First-principles data

Q: What does TASK give for the (10-10) surface of Ta2NiAl3 (space group P63/mmc) (13.2 Å film)?
A: The density of states N(E) averaged over approximately E$_{F}$ ± 0.2 eV is 0.486 states/eV per atom.

Q: What does r2SCAN give for HfTi$_{2}$AlN (space group Cmcm)?
A: The density of states N(E) averaged over approximately E$_{F}$ ± 0.2 eV is 0.475 states/eV per atom.

Task: estimate the r2SCAN result for ZrRhAu (space group I4mm).
Answer: density of states N(E) averaged over approximately E$_{F}$ ± 0.2 eV 0.591 states/eV per atom and ⟨v$_{F}$⟩ 3.037 10⁵ m/s

Q: What does HSE06 give for TiVAl$_{2}$ (space group I4/mmm)?
A: The density of states N(E) averaged over approximately E$_{F}$ ± 0.2 eV is 0.407 states/eV per atom and the ⟨v$_{F}$⟩ is 4.742 10⁵ m/s.

Task: estimate the LDA result for TiMo$_{3}$ (space group Immm).
Answer: density of states N(E) averaged over approximately E$_{F}$ ± 0.2 eV 0.653 states/eV per atom and ⟨v$_{F}$⟩ 5.076 10⁵ m/s

Q: What does LDA give for Rh$_{2}$Pt(100) surface (space group I4/mmm) (8.1 Å film)?
A: The density of states N(E) averaged over approximately E$_{F}$ ± 0.2 eV is 1.877 states/eV per atom.

Q: What does r2SCAN give for the (100) surface of Sb4SeTe5 (space group Imm2) (8.7 Å film)?
A: The density of states N(E) averaged over approximately E$_{F}$ ± 0.2 eV is 0.358 states/eV per atom.

Task: estimate the PBEsol result for CaMgY2 (space group P4/mmm).
Answer: density of states N(E) averaged over approximately E$_{F}$ ± 0.2 eV 1.120 states/eV per atom, ⟨v$_{F}$⟩ 1.878 10⁵ m/s, Voigt–Reuss–Hill shear modulus 21.10 GPa, E$_{VRH}$ 52.09 GPa, elastic modulus C$_{11}$ 55.53 GPa and elastic modulus C$_{12}$ 24.45 GPa

Task: estimate the vdW-DF3-opt1 result for Zr$_{2}$CoNi(100) surface (space group P2$_{1}$/m) (9.8 Å film).
Answer: density of states N(E) averaged over approximately E$_{F}$ ± 0.2 eV 0.924 states/eV per atom

Q: What does r2SCAN give for the (11-20) surface of HfTi2MoN4 (space group P-3m1) (7.3 Å film)?
A: The density of states N(E) averaged over approximately E$_{F}$ ± 0.2 eV is 0.457 states/eV per atom.

Task: estimate the BLYP result for a (10-10) film of Ba2YS3 (about 14 Å thick (on the ordered crystal's own axes)).
Answer: density of states N(E) averaged over approximately E$_{F}$ ± 0.2 eV 0.310 states/eV per atom

Q: What does PBEsol give for PdNiSn$_{2}$ (space group P-3m1)?
A: The density of states N(E) averaged over approximately E$_{F}$ ± 0.2 eV is 0.494 states/eV per atom and the ⟨v$_{F}$⟩ is 7.409 10⁵ m/s.